First-principles data

Within rev-vdW-DF2, the reaction MoCp(NO)* → Mo(NO)* + (Cp)* on Mo(110) (remark: this method missed its lab check; the path may rise further; only an estimate, as no saddle converged) is found to have a reaction barrier measured from the adsorbed reactant of 1.02 eV.

the reaction Ru(EtCp)* → Ru(cyclo[C(CHCH3)CHCHCHCH])* + H* on Ru(10-11) was studied in RPBE//rev-vdW-DF2, where its reaction barrier measured from the adsorbed reactant equals 0.82 eV.